DFT results

When Pt1 Si2 Y2 [P4/mbm] is calculated with DFT-r2SCAN, the average Y Bader charge is 1.51 e, the average Pt Bader charge is -1.77 e and the average Si Bader charge is -0.62 e. We ran DFT-r2SCAN on Ag1 Al5 La6 [Cmmm] and found that its average La Bader charge is 1.14 e, its average Ag Bader charge is -1.07 e and its average Al Bader charge is -1.16 e. When As2 Na1 O8 Ta1 [C2/m] is calculated with DFT-r2SCAN, the average Na Bader charge is 0.91 e, the average Ta Bader charge is 3.12 e, the average As Bader charge is 2.86 e and the average O Bader charge is -1.22 e. When Br4 Rb3 Tl1 [I4/mmm] is calculated with r2SCAN+rVV10, the average Rb Bader charge is 0.84 e, the average Tl Bader charge is 0.67 e and the average Br Bader charge is -0.79 e. We ran DFT-r2SCAN on I6 O18 Pt1 Rb2 [R3̄] and found that its average Rb Bader charge is 0.90 e, its average Pt Bader charge is 1.72 e, its average I Bader charge is 2.68 e and its average O Bader charge is -1.09 e. When Al3 Ge1 V12 [Pmmm] is calculated with DFT-r2SCAN, the average V Bader charge is 0.22 e, the average Al Bader charge is -0.41 e and the average Ge Bader charge is -1.43 e. When C₂₅H₂₇N₃O₄ [P1] is calculated with r2SCAN+rVV10, the average C Bader charge is 0.16 e, the average H Bader charge is 0.06 e, the average O Bader charge is -0.85 e and the average N Bader charge is -0.73 e. We ran DFT-r2SCAN on Al4 Ba1 Zn2 [Cmmm] and found that its average Ba Bader charge is 1.17 e, its average Zn Bader charge is -0.88 e and its average Al Bader charge is 0.15 e. We ran DFT-r2SCAN on TlHSeO3 [P-1] and found that its average Tl Bader charge is 0.83 e, its average H Bader charge is 0.64 e, its average Se Bader charge is 2.00 e and its average O Bader charge is -1.15 e. We ran DFT-r2SCAN on ScHfFeIr [F-43m] and found that its average Sc Bader charge is 1.54 e, its average Hf Bader charge is 1.52 e, its average Fe Bader charge is -0.73 e and its average Ir Bader charge is -2.33 e. When Al1 Si5 Y5 [Cmcm] is calculated with DFT-r2SCAN, the average Y Bader charge is 1.52 e, the average Al Bader charge is 0.58 e and the average Si Bader charge is -1.63 e. When Ta1 Ti6 Zn5 [Immm] is calculated with DFT-r2SCAN, the average Ti Bader charge is 1.08 e, the average Ta Bader charge is -1.07 e and the average Zn Bader charge is -1.09 e. When Bi4 Mg1 O8 [P1] is calculated with DFT-r2SCAN, the average Bi Bader charge is 2.08 e, the average Mg Bader charge is 1.75 e and the average O Bader charge is -1.26 e. We ran DFT-r2SCAN on Al3 Ge2 Mn1 Sc3 [P6̄2m] and found that its average Sc Bader charge is 1.49 e, its average Mn Bader charge is -2.10 e, its average Al Bader charge is 0.80 e and its average Ge Bader charge is -2.39 e. When Mn (elemental manganese) [I4̄3m] is calculated with DFT-r2SCAN, the average Mn Bader charge is 0.00 e. We ran r2SCAN+rVV10 on Pb1 Se4 Th1 Tl2 [P2/m] and found that its average Tl Bader charge is 0.56 e, its average Pb Bader charge is 0.95 e, its average Th Bader charge is 2.20 e and its average Se Bader charge is -1.07 e. We ran r2SCAN+rVV10 on C16H17N3O3 [P-1] and found that its average C Bader charge is 0.10 e, its average H Bader charge is 0.07 e, its average O Bader charge is -0.82 e and its average N Bader charge is -0.12 e. When Al4 La1 Pd2 Si1 [P4/nmm] is calculated with DFT-r2SCAN, the average La Bader charge is 1.53 e, the average Pd Bader charge is -2.98 e, the average Al Bader charge is 1.58 e and the average Si Bader charge is -1.89 e. When V5Mo2Cr2 [P-1] is calculated with DFT-r2SCAN, the average V Bader charge is 0.33 e, the average Mo Bader charge is -0.60 e and the average Cr Bader charge is -0.24 e. We ran DFT-r2SCAN on K1 La1 O4 Zr1 [P4̄2₁m] and found that its average K Bader charge is 0.84 e, its average La Bader charge is 2.12 e, its average Zr Bader charge is 2.57 e and its average O Bader charge is -1.38 e. We ran r2SCAN+U on Ce1 Cl5 Na2 [Cmcm] and found that its average Na Bader charge is 0.89 e, its average Ce Bader charge is 2.11 e and its average Cl Bader charge is -0.78 e. We ran r2SCAN+rVV10 on Cr1 Ge1 S3 [R3̄] and found that its average Cr Bader charge is 1.40 e, its average Ge Bader charge is 1.04 e and its average S Bader charge is -0.81 e. We ran DFT-r2SCAN on Fe2 Si2 Zr1 [I4/mmm] and found that its average Zr Bader charge is 1.58 e, its average Fe Bader charge is 0.05 e and its average Si Bader charge is -0.84 e. We ran DFT-r2SCAN on Sc4 Se5 Y1 [Immm] and found that its average Y Bader charge is 1.69 e, its average Sc Bader charge is 1.57 e and its average Se Bader charge is -1.60 e. We ran DFT-r2SCAN on C1 Ga1 Ta1 Ti1 [P6₃mc] and found that its average Ti Bader charge is 1.51 e, its average Ta Bader charge is 1.32 e, its average Ga Bader charge is -0.81 e and its average C Bader charge is -2.03 e. We ran r2SCAN+rVV10 on K2SnTe3 [Cmce] and found that its average K Bader charge is 0.79 e, its average Sn Bader charge is 0.79 e and its average Te Bader charge is -0.79 e. When Ba3 In2 Sn4 Zn2 [P3̄m1] is calculated with DFT-r2SCAN, the average Ba Bader charge is 1.28 e, the average Zn Bader charge is -0.20 e, the average In Bader charge is 0.16 e and the average Sn Bader charge is -0.94 e. When PdGa4 [P-421c] is calculated with DFT-r2SCAN, the average Pd Bader charge is -0.70 e and the average Ga Bader charge is 0.18 e. When Ca1 Ge2 Ir2 [I4/mmm] is calculated with DFT-r2SCAN, the average Ca Bader charge is 1.44 e, the average Ir Bader charge is -0.86 e and the average Ge Bader charge is 0.14 e. When Ac3 O8 Rb4 Y1 [R3̄m] is calculated with DFT-r2SCAN, the average Rb Bader charge is 0.80 e, the average Y Bader charge is 2.19 e, the average Ac Bader charge is 2.16 e and the average O Bader charge is -1.49 e. We ran DFT-r2SCAN on Hf1 Zn22 [Fd3̄m] and found that its average Hf Bader charge is 1.39 e and its average Zn Bader charge is -0.06 e. We ran DFT-r2SCAN on Y3CuZn2 [Cmmm] and found that its average Y Bader charge is 1.49 e, its average Cu Bader charge is -1.61 e and its average Zn Bader charge is -1.43 e.